## RbSeO2F (P21/m, No. 11)
DFT (r2SCAN) results
4p-projected electron count per Rb site in the occupied bands: 6.0
occupied Rb 4p band centre relative to the VBM: -8.17 eV
4p-projected electron count per Se site in the occupied bands: 2.1
occupied Se 4p band centre relative to the VBM: -4.32 eV
2p-projected electron count per O site in the occupied bands: 4.9
occupied O 2p band centre relative to the VBM: -1.85 eV

## Sc8CO4N3 (R-3m, No. 166)
DFT (r2SCAN) results
2p-projected electron count per N site in the occupied bands: 4.2
DOS-weighted average of E − EF over occupied N 2p states: -4.54 eV

## Mg2IrCu (P4/mmm)
DFT (r2SCAN) results
5d-projected electron count per Ir site in the occupied bands: 8.7
DOS-weighted average of E − EF over occupied Ir 5d states: -2.32 eV
3d-projected electron count per Cu site in the occupied bands: 9.8
DOS-weighted average of E − EF over occupied Cu 3d states: -3.20 eV

## Y2NbPt9 (P4/mmm, No. 123)
DFT (r2SCAN) results
4d-projected electron count per Y site in the occupied bands: 2.2
DOS-weighted average of E − EF over occupied Y 4d states: -3.51 eV
4d-projected electron count per Nb site in the occupied bands: 4.0
DOS-weighted average of E − EF over occupied Nb 4d states: -3.93 eV
5d-projected electron count per Pt site in the occupied bands: 9.0
DOS-weighted average of E − EF over occupied Pt 5d states: -3.39 eV

## Sc6As5S (C2/m, No. 12)
DFT (r2SCAN) results
3d-projected electron count per Sc site in the occupied bands: 1.8
DOS-weighted average of E − EF over occupied Sc 3d states: -3.08 eV
4s-projected electron count per As site in the occupied bands: 1.6
DOS-weighted average of E − EF over occupied As 4s states: -11.21 eV
4p-projected electron count per As site in the occupied bands: 4.1
DOS-weighted average of E − EF over occupied As 4p states: -3.11 eV

## Zr5Al2Te2 (Cmce)
DFT (r2SCAN) results
5p-projected electron count per Te site in the occupied bands: 4.3
DOS-weighted average of E − EF over occupied Te 5p states: -4.62 eV

## BaCaAuSi3 (Fmmm, No. 69)
DFT (r2SCAN) results
5p-projected electron count per Ba site in the occupied bands: 6.0
DOS-weighted average of E − EF over occupied Ba 5p states: -13.60 eV
5d-projected electron count per Au site in the occupied bands: 9.7
DOS-weighted average of E − EF over occupied Au 5d states: -5.39 eV
3p-projected electron count per Si site in the occupied bands: 3.4
DOS-weighted average of E − EF over occupied Si 3p states: -3.21 eV

## CeAcSbO2 (I4mm, No. 107)
DFT (r2SCAN) results
2p-projected electron count per O site in the occupied bands: 4.6
DOS-weighted average of E − EF over occupied O 2p states: -4.38 eV

## Sc4SbPTe2 (P2/m, No. 10)
DFT (r2SCAN) results
3d-projected electron count per Sc site in the occupied bands: 1.9
DOS-weighted average of E − EF over occupied Sc 3d states: -2.77 eV
5s-projected electron count per Sb site in the occupied bands: 1.6
DOS-weighted average of E − EF over occupied Sb 5s states: -9.99 eV
5p-projected electron count per Sb site in the occupied bands: 4.0
DOS-weighted average of E − EF over occupied Sb 5p states: -3.05 eV

## AgCu3S2 (Ibam, No. 72)
DFT (r2SCAN) results
4d-projected electron count per Ag site in the occupied bands: 9.9
occupied Ag 4d band centre relative to the VBM: -3.75 eV
3d-projected electron count per Cu site in the occupied bands: 9.7
occupied Cu 3d band centre relative to the VBM: -1.90 eV
3p-projected electron count per S site in the occupied bands: 5.0
occupied S 3p band centre relative to the VBM: -4.03 eV

## CsLaGe2O6 (C2/c)
DFT (r2SCAN) results
4s-projected electron count per Ge site in the occupied bands: 0.6
occupied Ge 4s band centre relative to the VBM: -6.78 eV
4p-projected electron count per Ge site in the occupied bands: 1.0
occupied Ge 4p band centre relative to the VBM: -3.56 eV
2p-projected electron count per O site in the occupied bands: 5.0
occupied O 2p band centre relative to the VBM: -1.70 eV

## Ba6AuP2 (C2/m)
r2SCAN+rVV10 results
5p-projected electron count per Ba site in the occupied bands: 6.0
DOS-weighted average of E − EF over occupied Ba 5p states: -14.36 eV
5d-projected electron count per Au site in the occupied bands: 9.8
DOS-weighted average of E − EF over occupied Au 5d states: -4.92 eV
3p-projected electron count per P site in the occupied bands: 5.0
DOS-weighted average of E − EF over occupied P 3p states: -1.95 eV

## SrGa3Al (I4mm)
DFT (r2SCAN) results
4s-projected electron count per Ga site in the occupied bands: 1.1
DOS-weighted average of E − EF over occupied Ga 4s states: -6.52 eV
4p-projected electron count per Ga site in the occupied bands: 2.3
DOS-weighted average of E − EF over occupied Ga 4p states: -3.30 eV
3p-projected electron count per Al site in the occupied bands: 2.3
DOS-weighted average of E − EF over occupied Al 3p states: -3.34 eV

## LaNiSb (F-43m, No. 216)
DFT (r2SCAN) results
5d-projected electron count per La site in the occupied bands: 2.4
occupied La 5d band centre relative to the VBM: -2.14 eV
4f-projected electron count per La site in the occupied bands: 0.2
occupied La 4f band centre relative to the VBM: -1.47 eV
3d-projected electron count per Ni site in the occupied bands: 8.9
occupied Ni 3d band centre relative to the VBM: -1.25 eV

## Cu6GeNbS8 (P63mc, No. 186)
DFT (r2SCAN) results
3p-projected electron count per S site in the occupied bands: 4.7
DOS-weighted average of E − EF over occupied S 3p states: -3.70 eV

## Cs2PaI2Cl4 (I4/mmm, No. 139)
r2SCAN+rVV10 results
5p-projected electron count per Cs site in the occupied bands: 6.0
occupied Cs 5p band centre relative to the VBM: -9.01 eV
6d-projected electron count per Pa site in the occupied bands: 2.3
5f-projected electron count per Pa site in the occupied bands: 1.9
occupied Pa 5f band centre relative to the VBM: -1.44 eV
5p-projected electron count per I site in the occupied bands: 5.3

## double perovskite Sr2YSbO6
DFT (r2SCAN) results
4d-projected electron count per Y site in the occupied bands: 1.3
occupied Y 4d band centre relative to the VBM: -2.13 eV
5s-projected electron count per Sb site in the occupied bands: 0.7
occupied Sb 5s band centre relative to the VBM: -7.00 eV
5p-projected electron count per Sb site in the occupied bands: 1.1
occupied Sb 5p band centre relative to the VBM: -3.82 eV

## La5PdGa4 (P4/mmm, No. 123)
DFT (r2SCAN) results
4s-projected electron count per Ga site in the occupied bands: 1.2
DOS-weighted average of E − EF over occupied Ga 4s states: -5.94 eV
4p-projected electron count per Ga site in the occupied bands: 1.9
DOS-weighted average of E − EF over occupied Ga 4p states: -1.48 eV

## Ba3Ca7 (C2/m, No. 12)
DFT (r2SCAN) results
5p-projected electron count per Ba site in the occupied bands: 6.0
DOS-weighted average of E − EF over occupied Ba 5p states: -14.40 eV

## EuFe4Al8 (I4/mmm, No. 139)
DFT (r2SCAN) results
3p-projected electron count per Al site in the occupied bands: 2.2
DOS-weighted average of E − EF over occupied Al 3p states: -3.69 eV

## TiOsP (P-62m)
DFT (r2SCAN) results
3d-projected electron count per Ti site in the occupied bands: 3.0
DOS-weighted average of E − EF over occupied Ti 3d states: -2.56 eV
5d-projected electron count per Os site in the occupied bands: 7.0
DOS-weighted average of E − EF over occupied Os 5d states: -3.42 eV
3p-projected electron count per P site in the occupied bands: 3.6
DOS-weighted average of E − EF over occupied P 3p states: -5.67 eV

## NaScP2S6 (Fdd2, No. 43)
DFT (r2SCAN) results
3d-projected electron count per Sc site in the occupied bands: 1.6
3p-projected electron count per P site in the occupied bands: 2.9
3p-projected electron count per S site in the occupied bands: 4.6
occupied S 3p band centre relative to the VBM: -1.90 eV

## ZrIrPdAl (F-43m)
DFT (r2SCAN) results
4d-projected electron count per Zr site in the occupied bands: 2.9
DOS-weighted average of E − EF over occupied Zr 4d states: -3.46 eV
5d-projected electron count per Ir site in the occupied bands: 8.0
DOS-weighted average of E − EF over occupied Ir 5d states: -3.25 eV
4d-projected electron count per Pd site in the occupied bands: 9.2
DOS-weighted average of E − EF over occupied Pd 4d states: -3.98 eV

## Cs6UO6 (R-3, No. 148)
r2SCAN+rVV10 results
2p-projected electron count per O site in the occupied bands: 5.0
occupied O 2p band centre relative to the VBM: -1.24 eV

## InCrTe3 (P21/m)
r2SCAN+rVV10 results
5s-projected electron count per In site in the occupied bands: 1.2
DOS-weighted average of E − EF over occupied In 5s states: -5.88 eV
5p-projected electron count per In site in the occupied bands: 1.7
3d-projected electron count per Cr site in the occupied bands: 4.8
DOS-weighted average of E − EF over occupied Cr 3d states: -2.23 eV
5s-projected electron count per Te site in the occupied bands: 1.8

## CaAg8Te6 (R-3)
r2SCAN+rVV10 results
4d-projected electron count per Ag site in the occupied bands: 9.9
DOS-weighted average of E − EF over occupied Ag 4d states: -4.24 eV
5s-projected electron count per Te site in the occupied bands: 1.9
DOS-weighted average of E − EF over occupied Te 5s states: -10.95 eV
5p-projected electron count per Te site in the occupied bands: 4.7
DOS-weighted average of E − EF over occupied Te 5p states: -2.28 eV

## Mg3Pt3CuZn2 (P-62m, No. 189)
DFT (r2SCAN) results
5d-projected electron count per Pt site in the occupied bands: 9.3
DOS-weighted average of E − EF over occupied Pt 5d states: -3.47 eV
3d-projected electron count per Cu site in the occupied bands: 9.9
DOS-weighted average of E − EF over occupied Cu 3d states: -3.22 eV
3d-projected electron count per Zn site in the occupied bands: 10
DOS-weighted average of E − EF over occupied Zn 3d states: -7.61 eV

## Rb3KRu2O8 (P-3m1, No. 164)
DFT (r2SCAN) results
2p-projected electron count per O site in the occupied bands: 4.8
occupied O 2p band centre relative to the VBM: -3.70 eV

## La2Pd6SbP (Pmmn, No. 59)
DFT (r2SCAN) results
5s-projected electron count per Sb site in the occupied bands: 1.5
DOS-weighted average of E − EF over occupied Sb 5s states: -10.51 eV
5p-projected electron count per Sb site in the occupied bands: 3.6
DOS-weighted average of E − EF over occupied Sb 5p states: -3.65 eV
3p-projected electron count per P site in the occupied bands: 3.6
DOS-weighted average of E − EF over occupied P 3p states: -4.70 eV

## Ti4ZnIn3 (P4/mmm, No. 123)
DFT (r2SCAN) results
3d-projected electron count per Ti site in the occupied bands: 3.0
DOS-weighted average of E − EF over occupied Ti 3d states: -1.43 eV
3d-projected electron count per Zn site in the occupied bands: 9.9
DOS-weighted average of E − EF over occupied Zn 3d states: -7.36 eV
5s-projected electron count per In site in the occupied bands: 1.1
DOS-weighted average of E − EF over occupied In 5s states: -6.38 eV

## FrZnCrF6 (Imma)
r2SCAN+U results
3d-projected electron count per Zn site in the occupied bands: 10
occupied Zn 3d band centre relative to the VBM: -3.42 eV
3d-projected electron count per Cr site in the occupied bands: 3.8
occupied Cr 3d band centre relative to the VBM: -2.08 eV
2p-projected electron count per F site in the occupied bands: 5.7
occupied F 2p band centre relative to the VBM: -3.57 eV

## LiSb4F13 (I-4, No. 82)
DFT (r2SCAN) results
5s-projected electron count per Sb site in the occupied bands: 1.7
occupied Sb 5s band centre relative to the VBM: -4.84 eV
5p-projected electron count per Sb site in the occupied bands: 1.1
occupied Sb 5p band centre relative to the VBM: -3.66 eV
2p-projected electron count per F site in the occupied bands: 5.6
occupied F 2p band centre relative to the VBM: -3.23 eV